tetragonal AuInSb (space group #129) by DFT (PBEsol) (remark: without LO-TO splitting) => highest zone-center phonon 138 cm-1